First-principles data

| Crystal | Method | Remark | Result |
|---|---|---|---|
| Ag/Zn(0001) (single adatom) | DFT (PBEsol) | the same calculation in r2SCAN+rVV10 missed its lab check on barriers | surface migration energy by the hopping mechanism, easiest direction 0.055 eV |
| single Mo adatom on the Ta(110) surface whose outermost layer is one-quarter Mn | r2SCAN+rVV10 | not checked against measurements; the clean slab's structure differs between functionals; the added element's arrangement is assumed | surface migration energy by the hopping mechanism, easiest direction 1.292 eV; adatom–substrate atom exchange barrier 0.814 eV |